Computed values

When CsAuF6 (R-3) (-1% biaxial strain in the (10-10) plane) is calculated with GAM, the theoretical band gap is 2.33 eV. When orthorhombic TiTa$_{2}$NbC$_{4}$ (Pmm2) is calculated with HISS, the theoretical band gap is 0.00 eV. We ran r²SCAN+SOC on rhombohedral Al$_{2}$C$_{3}$N$_{6}$ (R$\bar{3}$c) and found that its ΔE$_{f}$ is -0.56 eV/atom. When orthorhombic Zr$_{4}$Mo$_{4}$Al$_{3}$Ga (Amm2) (+2.4% biaxial strain parallel to (001)) is calculated with HSE, the volume is 18.6 Å³ per atom. We ran PET-MAD-S 1.6 (machine-learned potential) on Ag2InGaF6 (C2/m) and found that its ΔE$_{f}$ is -2.05 eV/atom. When tetragonal TaMnRh$_{2}$ (P4/mmm) is calculated with r²SCAN (remark: doubtful: it relaxed to a cell whose proportions differ from the given one's by over 8%; without LO-TO splitting), the highest phonon wavenumber at q = 0 (without LO–TO splitting) is 251 1/cm. When tetragonal MgLaPd$_{2}$Ge (I$\bar{4}$m2) is calculated with MACE-MPA-0 (machine-learned potential), the ΔE$_{f}$ is -0.72 eV/atom. When V2Al (Fmmm) is calculated with LDA (VWN), the N(E) within ~0.2 eV of E$_{F}$ is 0.901 states/eV per atom and the average Fermi velocity is 2.967 10⁵ m/s. When rhombohedral Ta$_{3}$C$_{2}$ (R$\bar{3}$c) is calculated with SCAN+rVV10, the N(E) within ~0.2 eV of E$_{F}$ is 0.443 states/eV per atom. In the lab, unstrained Li2O (Fm-3m) shows a static permittivity of 8.8 (polycrystal, 298 K). When alpha-Li$_{2}$O (+4.5% uniaxial deformation along [001], cell otherwise fixed) is calculated with r²SCAN+D4, the ε(0) is 7.5. When AlBiO3 (C2/m) is calculated with r²SCAN, the lowest Γ-point phonon frequency excluding acoustic modes (imaginary reported as negative) is 72.95 1/cm. When Li2AgSbS4 (I-42m) is calculated with DD-RSH-CAM, the theoretical min. direct gap is 3.172 eV. When tetragonal Mg$_{2}$ZrCu$_{4}$Ge (P4/mmm) is calculated with SevenNet-0 (machine-learned potential), the bulk modulus B$_{0}$ is 90 GPa. We ran PET-MAD-S 1.6 (machine-learned potential) on rhombohedral In$_{3}$Al$_{2}$SbAs$_{4}$ (R3m) and found that its elastic stiffness c44 is 25.57 GPa, its Poisson's ratio (Hill) is 0.289, its empirical-model Hv is 4.300 GPa, its v$_{L}$ (polycrystal) is 4.390 km s⁻¹, its aggregate shear-wave velocity V$_{S}$ is 2.389 km s⁻¹ and its θ$_{D}$^el is 263.5 K. When orthorhombic Ta$_{2}$ZnAl (Amm2) (+1% biaxial strain parallel to (001)) is calculated with HSE, the volume is 16.5 Å³ per atom. We ran HSE on Li2MgZnN2 (R3m) (+4.5% shear strain between [11-20] and [1-100]) and found that its theoretical min. direct gap is 2.556 eV.